Calculated properties

DFT-PBEsol gives interstitial O at the 1/2⟨111⟩ screw dislocation in W in Im-3m (Burgers vector 1/2⟨111⟩, line along ⟨111⟩, one defect per 8.2 Å of line) a bulk value of the shortest O bond length of 1.94 Å and a Löwdin charge of O in the bulk of -0.46 e.
DFT-PBEsol gives wurtzite-type GaN containing Si at 12.5% of cation sites and charge-balancing cation vacancies at 4.17% of cation sites (σ = 0, Ga₄₀Si₆N₄₈ SQS (one configuration), homogeneous P reversal, wurtzite → h-BN-like → inverted wurtzite) (remark: the same calculation in r2SCAN+rVV10 missed its lab check; real films switch at far lower fields) a theoretical intrinsic coercivity from the steepest slope of the polarization-reversal path, forward of 38.0 MV/cm and a backward-switching intrinsic Ec, from the steepest gradient of the energy–polarization path of 36.5 MV/cm.
r2SCAN-D4//ωB97X-D3(BJ) predicts that cleavage of the WO–H bond in gas-phase W(O)H (remark: not checked against measurements; a ground state's spin is unsure) has a ΔE_diss(0 K) of 3.09 eV.
r2SCAN+rVV10 gives (Al, H) co-doped rutile TiO₂ (1 Ti-site Al and 1 interstitial H in 8 f.u.) (+2% biaxially strained (110) film, most favorable arrangement found, P1 structure, a ≤ b in the ideal rutile setting) (remark: this method missed its lab check; the cell is polar, so this may be a frozen ferroelectric's response; r2SCAN+rVV10 missed a lab check of how strain shifts anatase's soft mode; undoped rutile TiO2 comes out much too soft) an a-axis soft-mode frequency of 47 cm⁻¹, a frequency of the soft mode polarized along b of 47 cm⁻¹, a soft-mode frequency ωs in the c direction of 47 cm⁻¹, a relative contribution of the soft mode to the lattice dielectric constant along a of 0.24, a soft-mode share of the b-axis lattice permittivity of 0.24 and a ratio of the soft-mode dielectric strength to the ionic permittivity along c of 0.89.
r2SCAN+rVV10//rev-vdW-DF2 gives adsorbed SiH₃Br on silicon-terminated MoSi₂(101̄1) (hexagonal polymorph) (remark: the same calculation in rev-vdW-DF2 missed its lab check on binding energies) a Gibbs adsorption energy within the harmonic approximation at 200 °C and 10 Pa of 0.73 eV, a Gibbs adsorption energy within the harmonic approximation at 300 °C and 10 Pa of 0.95 eV and a Gibbs adsorption energy within the harmonic approximation at 400 °C and 10 Pa of 1.16 eV.
HSE06 on r2SCAN geometries predicts that an O atom (bonded to 4 In; to 3 In without the defect; 3.77 Å from the defect) at an O vacancy (charge +2; the missing O was bonded to 3 In; nearest metals In at 2.1 Å, In at 2.4 Å, In at 2.5 Å, Ga at 3.1 Å and Zn at 3.5 Å) in amorphous multicomponent oxide with In, Ga and Zn cations in a mole ratio of 5:1:3 (remark: such values missed their lab check; a learned potential made the glass) has a ¹⁷O quadrupolar coupling constant C_Q of -2.19 MHz.
optB88-vdW//rev-vdW-DF2 gives the elementary step CH₂CHCHCH₂O* + * → CH₂CHCHCH₂* + O* on Ru(0001) (remark: the same calculation in rev-vdW-DF2 missed its lab check) a barrier height from the adsorbed reactant to the transition state of 0.66 eV.
DD-PBE0 on HSE06 geometries predicts that interstitial H next to interstitial N in wurtzite GaN in P63mc (charge +1, spin 1/2, about C1 symmetry, nucleus: Ga with 4 N at 1.95 to 1.97 Å, 2.91 Å from the atom with the most spin) has a ⁶⁹Ga quadrupole coupling constant of -3.99 MHz and a local spin population from Voronoi analysis of 0.002 electrons.